Calculations on a neutral gallium-on-aluminum antisite in Ga-Al compound Ga2Al (P4/mmm, #123) (54-atom host supercell) with PBEsol+D3(BJ) yield a density of states within about 0.4 eV of the Fermi level of 0.392 states/eV per atom.

With PBEsol, we obtain for the (100) surface of In4GaAs2Sb3 (Imm2) (6.7 Å film) an electron affinity of 4.55 eV.